Computed values

Mn2ZnAl (space group P4/mmm)
functional: r²SCAN
formation enthalpy: -0.19 eV atom⁻¹

rhombohedral ThTi$_6$S$_{14}$ (space group R-3, rhombohedral)
functional: HSE06+D3
formation enthalpy: -1.45 eV atom⁻¹

cubic NiCuBe$_2$ (space group Fm-3m, cubic)
functional: r²SCAN
formation enthalpy: -0.26 eV atom⁻¹

IrCuGa2 (space group Fm-3m)
functional: r²SCAN
formation enthalpy: -0.21 eV atom⁻¹

tetragonal LuGe$_2$ (space group I4$_1$/amd, tetragonal)
functional: r²SCAN
formation enthalpy: -0.58 eV atom⁻¹

GdFeO3-type BiRhO$_3$
functional: r²SCAN
formation enthalpy: -1.07 eV atom⁻¹

tetragonal BaZrP$_2$ (space group P4/nmm, tetragonal)
functional: r²SCAN
formation enthalpy: -1.35 eV atom⁻¹

monoclinic LiCuSiS$_3$ (space group Cc, monoclinic)
functional: r2SCAN+rVV10
formation enthalpy: -0.87 eV atom⁻¹